Calculated properties

[HSE06 on r²SCAN geometries] amorphous InGaZnO4 of low density (5.24 g/cm³), O atom (bonded to 2 In and 1 Ga; 2.79 Å from the defect) at an O vacancy (charge 0; the missing O was bonded to 2 Ga and 1 Zn; nearest metals Ga at 1.4 Å, Ga at 1.6 Å, Zn at 2.2 Å, Ga at 3.3 Å and In at 3.3 Å) (remark: such values missed their lab check; a learned potential made the glass): electric quadrupole coupling constant C_Q of the O-17 nucleus = 5.71 MHz